First-principles data

## TlAlPo2 [I4/mcm], +4.5% equibiaxial strain in (001), other strain components zero
rSCAN results
calculated smallest direct gap: 0.452 eV

## LiAsO2 [P4/nmm]
DD-PBE0 results
calculated smallest direct gap: 1.286 eV

## Ca3Al2P4 [C2/c]
r2SCAN0 results
calculated smallest direct gap: 2.786 eV

## YLuAl2O6 [P-3m1]
GGA-PBEsol results
calculated smallest direct gap: 3.849 eV

## CaGa4O7 [C2/c], under uniaxial strain of +1% in the [010] direction
GLLB-SC results
calculated smallest direct gap: 5.311 eV

## Sn2Zn2SeTe3 [P3m1]
HSE06 results
calculated smallest direct gap: 1.342 eV

## Be3PbS4 [P-43m]
DD-r2SCANH results
calculated smallest direct gap: 2.425 eV

## HfPbO4 [Cmmm]
DD-PBE0 results
calculated smallest direct gap: 2.693 eV

## Ba3CdO4 [Cmmm], using the Ba3SrO4 cell parameters
revM11 results
calculated smallest direct gap: 8.152 eV

## NaHCl2 [Pnnm], under uniaxial strain of +3% in the [010] direction
HSE06 results
calculated smallest direct gap: 6.829 eV
hole mass (harmonic mean over directions): 1.463 m_e
energy relative to the unstrained cell: 1.073 meV/atom
uniaxial stress, positive in tension: 0.565 GPa

## RhBiSe [P2_13], at 3 GPa
HSE06 results
calculated smallest direct gap: 1.052 eV

## C52H32N6 [P-1], at 0.5 GPa
DD-RSH-CAM results
calculated smallest direct gap: 3.708 eV